Within r2SCAN+rVV10, the radium hafnium telluride RaHfTe3 (Pnma) is found to have an enthalpy of formation of -1.39 eV/atom.

the potassium silver indium sulfide KAgIn2S4 (I-42m) was studied in r2SCAN+rVV10, where its enthalpy of formation equals -0.76 eV/atom.

YPt2GaSi (P4/nmm) was studied in DFT (r2SCAN), where its enthalpy of formation equals -1.14 eV/atom.

Within DFT (r2SCAN), CdAl3Sb3Se (R3m) is found to have an enthalpy of formation of -0.33 eV/atom.

the barium magnesium antimonide BaMg2Sb2 (P-3m1) was studied in DFT (r2SCAN), where its enthalpy of formation equals -0.97 eV/atom.

SrCaGaPN4 (I-4) was studied in hybrid DFT (HSE06), where its enthalpy of formation equals -0.91 eV/atom.

the niobium tungsten oxide Nb2WO8 (Pmmn) was studied in r2SCAN+rVV10, where its enthalpy of formation equals -2.69 eV/atom.

Within DFT (r2SCAN), GaRh3Se6 (I41/amd) is found to have an enthalpy of formation of -0.55 eV/atom.

Within r2SCAN+rVV10, LiTlBa2Mg4Cr2O8(PO4)4 (R3) is found to have an enthalpy of formation of -2.57 eV/atom.

Within r2SCAN+rVV10, Ge2MoO6 (C2/m) is found to have an enthalpy of formation of -1.96 eV/atom.

WP (P-6m2) was studied in DFT (r2SCAN), where its enthalpy of formation equals -0.43 eV/atom.

Within DFT (r2SCAN), the sodium vanadium sulfide NaV6S8 (P2) is found to have an enthalpy of formation of -1.27 eV/atom.

Tl3InTiGeO10 (P21/m) was studied in HSEsol, where its enthalpy of formation equals -1.53 eV/atom.

Ti7WSnO (C2221) was studied in DFT (r2SCAN), where its enthalpy of formation equals -0.67 eV/atom.

In the lab, Be3N2 (Ia-3) shows a formation enthalpy of -135.7 kcal/mol (298 K). Within DFT (r2SCAN), triberyllium dinitride (Pn-3m) is found to have an enthalpy of formation of -0.92 eV/atom.

Within DFT (r2SCAN), Ba8NiPt7Si8 (R3) is found to have an enthalpy of formation of -1.00 eV/atom.

the gold indium telluride AuInTe2 (R-3m) was studied in DFT (r2SCAN), where its enthalpy of formation equals -0.19 eV/atom.

Be4Sb2Te3 (I41/amd) was studied in r2SCAN+rVV10, where its enthalpy of formation equals -0.28 eV/atom.

Within DFT (r2SCAN), the indium gallium aluminum oxide In2GaAlO6 (P-6m2) is found to have an enthalpy of formation of -2.26 eV/atom.

the magnesium cadmium selenide MgCd3Se4 (P-43m) was studied in r2SCAN+rVV10, where its enthalpy of formation equals -0.91 eV/atom.

Within DFT (r2SCAN), the scandium indium zirconium nitride Sc2In2Zr2N3 (P-3m1) is found to have an enthalpy of formation of -1.45 eV/atom.

Within HSEsol, the barium beryllium sulfide BaBeS2 (I-42d) is found to have an enthalpy of formation of -1.66 eV/atom.

Co28Al (I-43m) was studied in DFT (r2SCAN), where its enthalpy of formation equals 0.01 eV/atom.

the cobalt ruthenium oxide Co2RuO6 (R-3) was studied in r2SCAN+rVV10, where its enthalpy of formation equals -1.06 eV/atom.